Calculated properties

Crystal	Case	Theory	Mean H-O bond length within the group (before the kick) [Å]	O-H distance at its nearest contact with the surface (before the kick) [Å]	Total Bader charge of the group (before the kick) [e]	Bader charge of the kicked H (before the kick) [e]
α-quartz SiO2(0001) with 9.7 geminal silanols per nm², then modified (added HF: 1.4 per nm²)	recoil ejection of H2O from the surface, kick along the outward normal to the group H2O as a whole, which has no covalent bonds to the surface and whose H is outermost, 1.44 nm² cell at 0 K	r²SCAN	0.96	1.73	0.03	0.63